Si-Ge bond breaking by H2F3⁻(aq) in SiGe modeled as a Si(GeH3)(OH)2-GeH3 cluster, with 3 extra explicit water molecules and 1 M etchant, via an associative route | PBE0-D3(BJ)/SMD//B3LYP-D4 (remark: this method missed its lab check) | Gibbs energy of the third intermediate relative to the separated reactants (with the bond broken and a new group on the center, 25 °C) 21.4 kJ/mol | Gibbs energy of the fourth transition state relative to the separated reactants (5 H transfers, 25 °C) 28.2 kJ/mol | Gibbs energy of the product complex relative to the separated reactants (25 °C) -80.5 kJ/mol
aqueous silicon nitride etch step in which water breaks the Si-N bond of the model cluster Si(NH2)2(OH)-NHSiH3 with the help of ethylene diamine, with 3 extra explicit water molecules and 1 M etchant, via an associative route | ωB97M-V/SMD//B3LYP-D4 (remark: this method missed its lab check) | Gibbs energy of the third intermediate relative to the separated reactants (adduct, 25 °C) 16.6 kJ/mol | Gibbs energy of the fourth transition state relative to the separated reactants (Si-N breaks, 25 °C) 27.4 kJ/mol | Gibbs energy of the product complex relative to the separated reactants (25 °C) -14.3 kJ/mol
ethylenediamine-assisted hydrolysis of the Si–Si bond in the silicon cluster model Si(SiH3)(OH)2-SiH3 in aqueous solution, with 3 extra explicit water molecules and 1 M etchant, via an associative route | PBE0-D3(BJ)/SMD//B3LYP-D4 (remark: this method missed its lab check) | Gibbs energy of the third intermediate relative to the separated reactants (with the bond broken and a new group on the center, 25 °C) -5.4 kJ/mol | Gibbs energy of the fourth transition state relative to the separated reactants (H transfer, 25 °C) 4.0 kJ/mol | Gibbs energy of the product complex relative to the separated reactants (25 °C) -94.9 kJ/mol
aqueous-phase Ge-O bond scission by NH3 in the SiGe oxide model cluster Ge(OH)3-OSiH3, with 3 extra explicit water molecules and 1 M etchant, via an associative route | PBE0-D3(BJ)/SMD//B3LYP-D4 (remark: this method missed its lab check) | Gibbs energy of the third intermediate relative to the separated reactants (adduct, 25 °C) 56.8 kJ/mol | Gibbs energy of the product complex relative to the separated reactants (25 °C) 19.4 kJ/mol